Computed values

At the PET-MAD-S 1.6 (machine-learned potential) level, K2BaCd2S4 (C2/m) shows a shear modulus (VRH average) of 12.27 GPa, a Young's modulus (Voigt–Reuss–Hill average) of 31.18 GPa, a ν (Hill average) of 0.271, a polycrystalline longitudinal sound velocity of 3.358 km/s, a S-wave velocity of the polycrystalline material of 1.883 km/s and a Debye temperature from elastic constants of 200.1 K.